formula  symmetry  system  functional  N(E) within ~0.2 eV of EF [states/eV per atom]
Ti2Ga5  P4/mbm, #127  (100) face, 13.6 Å film  PBEsol+D3(BJ)+SOC  0.816